DFT results

We ran HSE06 (relaxed in HSE06) on one N atom replacing one O atom in a-InGaZnO4 at a reduced density of 5.24 g/cm³ (mean of the values at the individual sites) (remark: a learned potential made the glass; not checked against measurements, and a related check on crystals missed) and found that its (0/+1) level's depth below the conduction band minimum is 1.35 eV, its (-1/0) level's depth below the conduction band minimum is 0.86 eV, its (-1/+1) level relative to the valence band maximum is 1.48 eV, its (0/+1) level relative to the valence band maximum is 1.24 eV and its (-1/0) level relative to the valence band maximum is 1.72 eV.